Calculated properties

With rev-vdW-DF2, we obtain for the reaction Rh(C2H4)2(acac)* → Rh(C2H4)2* + acac* on Rh(111) precovered with 23.5 B per nm² (1.57 nm² cell, acac: acetylacetonate) (remark: the layer has a lower arrangement that the search missed; the surface itself rearranges; the search may have missed a lower arrangement of the layer; DFT didn't follow the whole path) a Rh–O distance in the transition state, breaking bond of 2.46 Å, an imaginary frequency of the transition state (magnitude, rigid slab) of 54 cm⁻¹ and a Bader charge on the adsorbate in the transition state (net) of -0.28 e.